Computed values

Formula	Space group	System	Method	Remark	Result	expt.
hydroxylated MgO(111), with 13.1 bridging OH per nm²	-	band of the bend of OH bonded to three Mg and Mo (the higher in wavenumber of 2 such; one mode per cell) at the reacting site after the step O-H* + MoO2Cl2 → O-MoO2Cl* + HCl, 0.9 nm² cell	r2SCAN+rVV10	not checked against measurements; the product may have lower forms	per-cell infrared absorption intensity for light polarized normal to the surface 110 km/mol	-
(314̄2) twin boundary in A3 Hf	-	-	r²SCAN	not checked against measurements	bulk cleavage energy on the grain boundary planes 4.12 J m-2	-
gas-phase dissociation Mo(C4H6)(CO) → Mo(CO) + 1,3-C4H6	-	ligand: butadiene	r2SCAN-D4//ωB97X-D3(BJ)	not checked against measurements	bond strength (BDE, 0 K) 2.85 eV	-
H-terminated Ge(100)-(2×1) with one H per dimer atom	-	reaction Ge-H* + WF6 → Ge-WF5* + HF (ligand exchange on a hydrogen-ended surface), periodic surface cell, 1.28 nm²	HSE06-D3(BJ)//r2SCAN+rVV10	not checked against measurements	pre-reaction adsorption energy, negative when bound -0.41 eV; ΔE_rxn from the separated reactants to the separated products 0.49 eV; pre-desorption reaction energy, from separated reactants to adsorbed products 0.35 eV; energy required to desorb the gaseous product 0.14 eV	-
3-atom Ir nanocluster on the Si(100)-(2×1) surface whose dimer atoms are each terminated by one F	-	most stable structure found, including reactions with the surface	r2SCAN+rVV10	this method missed its lab check; may include a change of the surface itself; an atom lies within the surface; it reacts with the surface, and a lower structure may well be missing	E/atom above the bulk metal 0.47 eV; mean adsorption energy per atom relative to free atoms (positive = exothermic) 7.10 eV	-
Ti at Hf's lattice site in an m-HfO₂(010) stack between TiN(001) electrodes, excess O 3.7 nm⁻²	-	in m-HfO₂, 3.2 Å from the outermost atomic plane of the electrode at interface 1, coordinated by 6 O, 9.4×10¹³ cm⁻²	HSE	one site in one model	number of electrons transferred from the defect to the electrode (Bader) 0.04; atoms-in-molecules (AIM) net charge on the titanium atom 2.40 e	-
Pca2_1 Hf₀.₅Zr₀.₅O₂ (101) slab in vacuum (8 cation layers)	-	P ∥ c, alternating Hf/Zr planes, 3 H₂O(ads) per face and 1 H⁺ moved (P+ face → P− face) per 37 Å²	one-shot HSE06 on r2SCAN+rVV10 orbitals and geometries	this method missed its lab check; some molecules are loosely bound and turn easily; sensitive to the arrangement of H; the k-mesh can miss a band edge	depth of the bulk valence band maximum below the vacuum level of the positive polar face 6.27 eV; E_vac − E_VBM(bulk) at the negative polar surface 6.68 eV	-
the aqueous cleavage of the Si-C bond of Si(OH)3-CH2SiH3 (a cluster model of SiC or SiCO) by water (helped by NH3)	-	3 further explicit waters, etchant at 1 mol/L, associative path	ωB97M-V/SMD//B3LYP-D4	this method missed its lab check; the change with temperature is unreliable	Gibbs free energy barrier at 80 °C (largest rise from the reactants or any preceding minimum) 145.9 kJ mol⁻¹; log10 of the Eyring rate constant per bond (s⁻¹) at 80 °C and 1 M etchant -8.7	-
Al at the coincidence boundary between Mo (110) and 3C-SiC (111) terminated by Si	-	solute coverage 1 atom per 0.84 nm², 6:5 coincidence cell, 19.5° rotation, SiC strained 2.3% and 0.2%	GGA-PBEsol	the same calculation in r2SCAN missed its lab check; an idealized interface, with no sites tried inside the SiC	Rice-Wang embrittlement energy per solute atom, signed negative for embrittlers and positive for cohesion enhancers, solute ending up on the Mo fracture surface -1.06 eV	-
zinc blende gallium monoarsenide	-	V_As, q = +1, defect density 1×10²⁰ cm⁻³, without phonon-carrier scattering	r2SCAN + T-matrix and Boltzmann transport	this method missed its lab check on dopants that give free carriers; the defect's scattering is probably a little low; a lower structure may have been missed; this charge state may not be the stable one	κ_L (300 K, boundary MFP 20 nm) 4.59 W/(m·K); κ_L (300 K, boundary MFP 100 nm) 7.35 W/(m·K); κ_L (300 K, boundary MFP 1000 nm) 10.8 W/(m·K)	-
gas-phase dissociation MoO2MeCl → MoO2Me + Cl	-	-	r2SCAN-D4//ωB97X-D3(BJ)	not checked against measurements	bond strength (BDE, 0 K) 4.64 eV	-
gaseous Sn(SiCl3)Cl3	-	name: trichloro(trichlorosilyl)tin	ωB97X-D3(BJ)	-	zero-point vibrational energy 0.278 eV; highest harmonic frequency 632 cm-1	-
tetragonal (P42/nmc) ZrO2 with Sc on 6.25% of the cation sites and compensating vacancies on 1.56% of the O sites	-	clamped to the polar phase's (111) plane at -3% biaxial strain, in its own lowest orientation, one quasi-random Zr30Sc2O63 cell	r2SCAN+rVV10	not checked against measurements; the tetragonal cell is distorted, and is tetragonal only on average	smallest of the three pseudocubic lattice parameters 5.100 Å; length of the middle pseudocubic axis 5.105 Å; max(a_pc, b_pc, c_pc) 5.236 Å	-
elemental ruthenium	#194	cleavage along a (0001) plane doped with Al at Ru sites, Al areal density 3.95 nm⁻², i.e. 1 per 4 in-plane primitive cells, uncharged cell, interlayer spacing 2.13 Å at the cut	r²SCAN	-	tensile stress across the cleavage plane when rigidly opened by 2.2 Å 6.80 GPa	-
dicobalt hexacarbonyl tert-butylacetylene adsorbed on amorphous Si3N4 with 4.3 NH2 and 4.3 NH per nm²	-	undissociated, 0.43 molecules/nm²	r2SCAN+rVV10	one small patch, and a learned potential made the glass; the surface is metastable, as it has a lower form	E_def(surface) 0.03 eV; adsorbate strain energy (distortion/interaction analysis) 0.05 eV; interaction energy of the strained adsorbate and surface in the distortion/interaction analysis -0.96 eV; change in nonlocal dispersion energy on adsorption -0.63 eV	-
thermal atomic layer deposition of TiSi₂ on the Si-terminated (111) surface of C54-TiSi₂ by sequential exposure to Ti(C₆H₆)₂, SiH₄ and H₂	-	doses: 10 Pa for 2 s then 100 Pa for 10 s then 100 Pa for 10 s, with 5 s purges	a mean-field microkinetic model on optB88-vdW//rev-vdW-DF2 (worse than guessing on published processes)	this model missed its lab check; the model has no sink for the precursor's carbon, so any that stays limits growth; saturation is unsure, as dense layers rebuild the surface; no growth of TiSi2, with solid SiC favoured; that may be false, as this functional puts deposition too far uphill; the lack of growth may be false, as a ligand can't leave in the model	net areal density of Si atoms added per cycle at 100 °C 0.00 atoms/nm²; net areal density of Ti atoms added per cycle at 100 °C 0.00 atoms/nm²	-
InGaZnO4	P2/m	N on O's site next to a vacancy of Zn, Ga and Zn ordered in rows, charge -2, spin 1/2, on the O site with 2 Ga and 2 Zn at a mean 2.03 Å, about Cs symmetry, nucleus: In with 6 O at 2.14 to 2.23 Å, 3.1 Å from the atom with the most spin	HSE	-	e²Qq/h of ¹¹⁵In 155 MHz; η 0.79; Voronoi spin population of the atom 0.000 electrons; PAW-sphere s spin population of the atom -0.002 electrons; spin-up minus spin-down p occupation in the atom's PAW sphere -0.002 electrons	-
a free-standing (011) film of 8 cation layers cut from polar orthorhombic (Pca21) HfO2	-	polar axis c, with 3 × (O replaced by NH) on each face per 37 Å² cell	HSE06 on r2SCAN+rVV10 geometries	not checked against measurements; sensitive to the arrangement of H	vacuum level difference between the polar faces (positive minus negative) -1.38 eV	-
detachment of CH₂CHCH₂ from surface-bound Ir(CH₂CHCH₂), with both CH₂CHCH₂ and Ir staying adsorbed, on Ir(111)	-	-	harmonic transition-state theory on optB88-vdW//rev-vdW-DF2	the same calculation in rev-vdW-DF2 missed its lab check on barriers	log10 k_f(200 °C) in s⁻¹ 0.7; log10 k_f(300 °C) in s⁻¹ 2.6; log10 k_f(400 °C) in s⁻¹ 4.0; log10 k_b (s⁻¹ per site, unit coverages) at 300 °C 8.1	-
monoclinic gallium sesquioxide	-	Ir incorporated on the Ga sublattice, at the 4i position with 6 O nearest neighbours at 2.00 Å on average	HSE	spin-orbit coupling matters here, and is left out; less sure for a partly filled d or f shell; the host's gap may be too narrow	ε(+2/+1) − E_v 1.06 eV; E_c − ε(+2/+1) 3.16 eV; ε(+1/0) − E_v 2.31 eV; E_c − ε(+1/0) 1.91 eV	Ga2O3 (C2/m): defect level below the conduction band = 2.25 eV (single crystal, for Ir, deep donor, Ir3+/Ir4+, Ga(II) site, optical threshold, photoinduced IR absorption)
the aqueous reaction H2O + H10N6OSi4 (SMILES O[Si]12N[SiH]3N[SiH](N[SiH](N3)N1)N2) → H12N6O2Si4 (SMILES N[SiH]1N[SiH]2N[SiH](N1)N[Si](O)(O)N2)	-	undissociated molecules at 1 mol/L in pure water, no explicit solvent	ωB97M-V/SMD//B3LYP-D4	checked against only a few measurements	Gibbs free energy of reaction at 25 °C -84.5 kJ mol⁻¹; electronic reaction energy ΔE -116.7 kJ mol⁻¹	-
amorphous Al₂O₃ with 7.2×10¹⁴ OH/cm²	-	reaction phenol → OPh* + H* (by O-H scission), 1.11 nm² slab cell, gas phase at 10 Pa	transition-state theory on r2SCAN+rVV10	this method missed its lab check on sticking probabilities; a lower path may exist; includes a surface proton's move; one patch of a glass that a learned potential made; the product can fall back, so it assumes a further step that takes 1 s; the slab has a lower form; with estimated vibrations	log10(net TOF / s⁻¹) at 150 °C, without competing reactions -1.4; log10(net TOF / s⁻¹) at 250 °C, without competing reactions -3.0; log10(net TOF / s⁻¹) at 350 °C, without competing reactions -4.8; log10(net TOF / s⁻¹) at 450 °C, without competing reactions -6.1	-
dissociative attachment process e + TiOI₂ → I + TiOI⁻ in the gas phase	-	-	B2GP-PLYP-D3(BJ)//ωB97X-D3(BJ)	not checked against measurements	0 K thermochemical threshold energy 1.78 eV	-
amorphous SiO2 with 4.1 OH per nm²	-	reaction Ru(acac)2(CO)2 → Ru(acac)2(CO)* + CO (Ru(acac)2(CO)2 = bis(acetylacetonato)dicarbonylruthenium) at a full inhibitor layer of (dimethylamino)trimethylsilane (bound by SiMe3(NMe2) + H* → SiC3H9* + C2H7N; 2.8 per nm²), 1.45 nm² cell, gas at 10 Pa	transition-state theory on HSE06-D3(BJ)//r2SCAN+rVV10	not checked against measurements; a higher saddle may lie on the way; from a constrained structure, not a true saddle; one patch of a glass that a learned potential made; the separated products may be too high; the slab has a lower form; with estimated vibrations	log10(net TOF / s⁻¹) at 150 °C, without competing reactions -30.6; log10(net TOF / s⁻¹) at 250 °C, without competing reactions -25.5; log10(net TOF / s⁻¹) at 350 °C, without competing reactions -22.0	-
reaction Si(OH)₂(CH₃)(OSi(OH)₃) + H₂O → Si(OH)₃(CH₃) + Si(OH)₄ in aqueous solution	-	1 M in pure H2O, no dissociation, no explicit solvent waters	DLPNO-CCSD(T)/CBS//B3LYP-D4 plus ωB97M-V/SMD solvation	checked against only a few measurements	Gibbs free energy of reaction at 25 °C 5.7 kJ mol⁻¹	-
the gas-phase reaction Pt(acnac)2 → Pt(acnac) + acnac	-	acnac: 4-methylamino-3-penten-2-onato	PBE0-D3(BJ)	-	Pt-N bond distance to the departing ligand in the reactant complex 2.024 Å; Pt-O bond distance to the departing ligand in the reactant complex 1.983 Å; sum of Wiberg-Mayer bond orders to the leaving ligand 0.92; QTAIM charge of the leaving ligand in the reactant -0.44 e; electronic bond dissociation energy without fragment relaxation 568 kJ mol⁻¹	-
regular Si-Si bond near the SiO₂/Si(001) interface	-	0.2 Å into the amorphous SiO2 from interface 2, total charge 0, reaction: Si-Si + HCl → Si-Cl + H-Si	r2SCAN + harmonic transition-state theory	one path at one site in one model; an end point may not be fully relaxed; more than one step, with one saddle converged; the path dips below its end; only H's modes are counted; no tunnelling; not checked against measurements	kinetic isotope effect on the reverse rate constant, k_H/k_D, at 125 °C 2.7; kinetic isotope effect on the reverse rate constant, k_H/k_D, at 400 °C 1.9	-
a 4-atom Ni cluster on bare NiAl(110)	-	lowest form found, unreacted with the surface	r2SCAN+rVV10	this method missed its lab check; a larger cell may hold a lower, longer shape	E_b/n relative to isolated adatoms (positive = attractive) 0.34 eV; dissociation energy for loss of one atom as an isolated adatom 0.60 eV; E/atom above the bulk metal 0.86 eV; mean adsorption energy per atom relative to free atoms (positive = exothermic) 3.98 eV; fragmentation energy into adsorbed clusters of 2 and 2 atoms 0.88 eV	-
hydrolysis of the Si–C bond in Si(OH)₃-CH₂CH₂SiH₃ (a cluster model of SiC or SiCO) by water in aqueous solution	-	3 further explicit waters, in pure water, an alternative to the lowest path found, dissociative path	r2SCAN-D4/SMD//B3LYP-D4	this method missed its lab check	Gibbs free energy barrier at 25 °C (largest rise from the reactants or any preceding minimum) 183.8 kJ mol⁻¹	-
zinc blende SiGe	-	interstitial H atom, ordered alloy, total magnetic moment 0 μB for q = +1 and 1 μB for q = 0, metastable configuration for q = 0	r2SCAN + one-dimensional multiphonon theory with HSE06 coupling	one charge is never the lowest (negative U); from an extrapolated curve; other routes probably dominate; such values missed their lab check badly, and real capture can be far faster	direct multiphonon electron capture cross-section at 300 K, charge state +1 1.1e-14 cm²	-
anatase (titanium(IV) oxide)	-	interstitial Na atom	r2SCAN with HSE06 band edges	a lower state may be missing	highest stable charge state 1 e; lowest stable charge state 0.00 e	-
amorphous oxide with a metal composition of In:Ga:Zn = 10:1:1	-	O atom (neighbours In at 2.11 Å (which has 4 O), In at 2.14 Å (6 O), In at 2.20 Å (5 O), In at 2.21 Å (6 O); 2.64 Å from the defect) at an O vacancy (charge +1; the missing O was bonded to 4 In; nearest metals In at 2.2 Å, In at 2.2 Å, In at 2.3 Å, In at 2.3 Å and In at 3.4 Å)	LAK on r2SCAN geometries	not checked against measurements; a learned potential made the glass; it may ionize in a larger cell; this form is never the stable one in HSE06	isotropic ¹⁷O hyperfine constant a_iso -64.6 MHz; ¹⁷O hyperfine principal value (smallest in magnitude) -56.5 MHz; principal ¹⁷O hyperfine coupling constant of intermediate magnitude -56.7 MHz; principal ¹⁷O HFCC (largest in magnitude) -80.6 MHz	-